First-principles data

formula  space group  theory  remark  largest atomic moment [μB]  magnetisation [T]  size of the spin polarisation at Fermi level [%]  lead of parallel spins over the best other order [meV per magnetic atom]
AlNi2Co7  P4/mmm  DFT-r2SCAN  the magnetic order is undecided  2.09  0.00  0.00  -3